DFT results

crystal & method & remark & kex,down per path (T = 25 °C) [s⁻¹] & kex,down per path (T = 100 °C) [s⁻¹] & kex,down per path (T = 250 °C) [s⁻¹] & kex,down per path (T = 400 °C) [s⁻¹] \\
\hline
single Fe adatom at a densely packed step edge of V(110) & transition-state theory on RPBE with PBEsol's prefactor & the same calculation in r2SCAN+rVV10 missed its lab check on barriers; the adatom is metastable, as it's lower once it enters or rearranges the surface; functionals disagree on its spin; the prefactor is assumed, and may be tenfold off & 1.5e+09 & 7.2e+09 & 4.2e+10 & 1.1e+11 \\